Computed values

Task: estimate the r²SCAN+rVV10 result for Hg9O8Cl2 in P-1.
Answer: calculated band gap 1.6 eV

Q: What does HSEsol give for Ba2HfSnO6 in Fm-3m, no. 225?
A: The calculated least direct gap is 6.14 eV, the calculated band gap with spin-orbit coupling is 6.14 eV, the density is 7.97 g/cm³ and the energy above competing phases is -8 meV/atom.

Q: What does the learned potential PET-MAD, at its own relaxed structure and not DFT's give for CsPd3Bi4Se in P6/mmm, no. 191?
A: The volume, as a learned potential alone relaxes it is 28.98 Å³ per atom, the formation energy, as a learned potential alone relaxes it is -0.277 eV per atom and the energy above rivals, as a learned potential alone relaxes it is 231 meV per atom.

Q: What does r²SCAN+D4 give for P2NH3S2 in P1, no. 1?
A: The energy of formation is -0.2 eV/atom.

Task: estimate the r²SCAN+U result for K2CoO3 in C2/m, no. 12.
Answer: net moment 0.0 μB/atom

Task: estimate the DFT-r2SCAN result for Sr2Rh3Ga in P63/mmc, no. 194.
Answer: volume 19 Å³/atom

Q: What does DFT-r2SCAN give for NbSi in Pnma, no. 62?
A: The volume is 15 Å³/atom.

Q: What does DFT-r2SCAN give for Pr2Ru2I in P63/mmc, no. 194?
A: The energy of formation is -0.7 eV/atom.

Q: What does r²SCAN with spin-orbit coupling give for YHf2SbO8 in P1, no. 1?
A: The spin splitting at the valence edge in r2SCAN is 6 meV, the Rashba coefficient of the valence edge in r2SCAN is 0.04 eV Å, the spin splitting at the conduction edge in r2SCAN is 1 meV, the Rashba coefficient of the conduction edge in r2SCAN is 0.06 eV Å and the share of the conduction edge's spins on one axis in r2SCAN is 73 %.

Task: estimate the r²SCAN+rVV10 result for Cs2CaSnCl6 in Fm-3m, no. 225.
Answer: net moment 0.0 μB/atom

Measurements on TbO(OH) (P21/m) find a density of 6980 kg/m³ (monoclinic).
Task: estimate the DFT-r2SCAN result for monoclinic terbium oxyhydroxide.
Answer: density 7.12 g/cm³ and energy above competing phases -27 meV/atom

Q: What does DFT-r2SCAN give for Li7Mg2F11 in P1, no. 1?
A: The net moment is 0.0 μB/atom.

Q: What does r²SCAN+U give for UV2O6 in P-31m, no. 162?
A: The density is 7.04 g/cm³ and the energy above competing phases is 63 meV/atom.

Q: What does r²SCAN+U give for LiPdCrF6 in P42nm, no. 102?
A: The spin polarisation of a current along its best direction is 0.0 %, the largest altermagnetic splitting is 0.00 eV, the mean altermagnetic splitting is 0.000 eV and the lead of the best altermagnetic order over the best other is -2.3 meV per magnetic atom.

Q: What does DFT-r2SCAN give for Na2Ga4O7 in P-3, no. 147?
A: The energy of formation is -2.0 eV/atom.

Task: estimate the DFT-r2SCAN result for ScVRu2 in Fm-3m, no. 225.
Answer: bulk modulus 210 GPa

Q: What does DFT-r2SCAN give for La2NiPdO6 in P21/c, no. 14?
A: The largest atomic moment is 1.48 μB, the magnetisation is 0.00 T and the lead of parallel spins over the best other order is -28.8 meV per magnetic atom.

As measured, GeO2 (P3121) has a band gap of 6.6 eV (hexagonal, quartz type).
Task: estimate the r²SCAN+rVV10 result for alpha-quartz GeO2 in P3121.
Answer: calculated least direct gap 4.24 eV

Task: estimate the DFT-r2SCAN result for nickel chromate in Cmcm, no. 63.
Answer: density 4.27 g/cm³ and cohesive energy 4.90 eV/atom

Q: What does r²SCAN+U give for ramsdellite manganese dioxide?
A: The swelling on filling with Li is 14.7 %, the mean voltage on filling with Li is 3.27 V, the mean binding energy of Li in the voids is 3.27 eV per atom, the Li atoms taken up per formula unit is 0.5 and the energy above rivals once filled with Li is 35 meV per atom.

Q: What does DFT-PBE give for Pd7Ga3 in C2/m?
A: The volume is 15 Å³/atom.

Task: estimate the DFT-r2SCAN result for rubidium hydroxide in P212121, no. 19.
Answer: calculated band gap 4.3 eV

Task: estimate the DFT-r2SCAN result for LaNb3O6 in R32, no. 155.
Answer: net moment 0.0 μB/atom

Task: estimate the G0W0 with the Bethe-Salpeter equation (from r²SCAN) result for Sr2LuSbO6 in R-3 (remark: estimated for the indirect exciton, with the direct one at 5.92 eV).
Answer: calculated optical gap by G0W0 and the Bethe-Salpeter equation 5.67 eV

Q: What does DFT-r2SCAN give for K3MoReO8 in R3m?
A: The volume is 17 Å³/atom.

Q: What does DFT-r2SCAN give for GaAlO3 in R-3, no. 148?
A: The density is 5.30 g/cm³, the energy above competing phases is 13 meV/atom and the cohesive energy is 5.68 eV/atom.

Task: estimate the DFT-r2SCAN result for LuU4O4S5 in I4/mmm, no. 139.
Answer: energy of formation -2.8 eV/atom

Task: estimate the DFT-r2SCAN result for Ba2CuO4 in I4/mmm, no. 139.
Answer: energy of formation -1.9 eV/atom

Q: What does DFT-HSE06 give for cesium pentazolate in Cm, no. 8?
A: The volume is 22 Å³/atom.

Q: What does DFT-r2SCAN give for La5Cr3Tc3O18 in Cm?
A: The largest atomic moment is 2.27 μB, the magnetisation is 0.00 T and the lead of parallel spins over the best other order is -150 meV per magnetic atom.

Q: What does the learned potential PET-OMATPES, at its own relaxed structure and not DFT's give for LaFeOsO6 in R3?
A: The volume in a learned potential, at its own relaxed structure is 12.66 Å³ per atom, the formation energy in a learned potential, at its own relaxed structures is -1.889 eV per atom and the energy above rivals in a learned potential, at its own relaxed structures is 74 meV per atom.

Q: What does DFT-r2SCAN give for GdRuC2 in Cmcm, no. 63?
A: The density is 8.89 g/cm³, the energy above competing phases is 32 meV/atom, the cohesive energy is 6.66 eV/atom and the states at Fermi level is 0.47 per eV per atom.